First-principles data

## PtSSe/ZrS$_2$ van der Waals bilayer midway between AbC AbC and AbC BcA stacking, upper PtSSe layer with Se facing ZrS$_2$, S facing vacuum and Pt in between, sites lettered from the bottom, anions in capitals, strained to a common lattice
optB86b-vdW results
remark: not checked against measurements; sensitive to the choice of valence shells
E − E(AbC AbC): 29.46 meV per unit cell
d$_{int}$ (distance between the layers' facing atomic planes): 3.095 Å

## ZrSe$_2$-supported SnSSe layer (S-Sn-Se bottom to top) in AbC BcA registry, sites lettered from the bottom, anions in capitals, strained to a common lattice
HSE06-D3(BJ) on r2SCAN+rVV10 geometries results
remark: not checked against measurements; sensitive to the layer spacing, which this method didn't relax
E − E(AbC AbC): 32.94 meV per unit cell

## PtSSe (S/Pt/Se, bottom to top) atop monolayer SnS$_2$, AbC CaB stacking, sites lettered from the bottom, anions in capitals, strained to a common lattice
r2SCAN+rVV10 results
remark: not checked against measurements
E − E(AbC AbC): 88.86 meV per unit cell
d$_{int}$ (distance between the layers' facing atomic planes): 3.719 Å
potential step (top vacuum minus bottom vacuum): 670.9 mV